Simulation summary

## trigonal Co3 La7 Y1 (P3), neutral Co vacancy (VCo), supercell of 33 atoms
HSE results
near-Fermi-level density of states (DOS, window half-width ≈ 0.4 eV): 0.940 states/eV per atom

## tetragonal Sn3 Te1 (P4/mmm)
SCAN+rVV10 results
near-Fermi-level density of states (DOS, window half-width ≈ 0.4 eV): 0.441 states/eV per atom

## tetragonal P1 Pt5 Ti1 (P4/mmm)
r²SCAN+SOC results
near-Fermi-level density of states (DOS, window half-width ≈ 0.4 eV): 0.588 states/eV per atom

## Nb5V2CN6 (P3m1), P substituting for N (site 2 of 6), 5.56% P
r²SCAN results
near-Fermi-level density of states (DOS, window half-width ≈ 0.4 eV): 0.310 states/eV per atom

## tetragonal Ir2 Mg1 O6 (P42/mnm), neutral Mg vacancy (VMg), supercell of 36 atoms
GGA-PBEsol results
near-Fermi-level density of states (DOS, window half-width ≈ 0.4 eV): 0.513 states/eV per atom

## hexagonal Al5 Co2 (P63/mmc), substitutional Pt impurity at the Co site (PtCo) (12-fold site), substitution level 1/8
revTPSS results
near-Fermi-level density of states (DOS, window half-width ≈ 0.4 eV): 0.272 states/eV per atom

## tetragonal Al1 In2 Te4 (I-42m), substitutional Ge impurity at the In site (GeIn), substitution level 1/8
GGA-PBEsol results
near-Fermi-level density of states (DOS, window half-width ≈ 0.4 eV): 0.248 states/eV per atom

## monoclinic Mo1 Ru2 Si3 Zr3 (Cm), substitutional Nb impurity at the Zr site (NbZr) (site 1 of 2), substitution level 1/9
r²SCAN results
near-Fermi-level density of states (DOS, window half-width ≈ 0.4 eV): 0.362 states/eV per atom

## tetragonal Ag1 Ga6 Sr1 (P4/mmm)
LDA results
near-Fermi-level density of states (DOS, window half-width ≈ 0.4 eV): 0.290 states/eV per atom

## tetragonal Ge1 Mn2 N1 V1 (I4/mcm)
LAK results
remark: doubtful
near-Fermi-level density of states (DOS, window half-width ≈ 0.4 eV): 0.483 states/eV per atom
spin polarization near the Fermi level: -41.71 %
largest single-site spin moment (m_max): 3.569 Bohr magnetons

## tetragonal Cu1 Ir2 Zn1 (P4mm), neutral Cu vacancy (VCu), supercell of 32 atoms
GGA-PBEsol results
near-Fermi-level density of states (DOS, window half-width ≈ 0.4 eV): 0.730 states/eV per atom

## cubic Mg1 O1 Sc3 (Pm-3m), neutral Sc vacancy (VSc), supercell of 40 atoms
LDA results
near-Fermi-level density of states (DOS, window half-width ≈ 0.4 eV): 0.784 states/eV per atom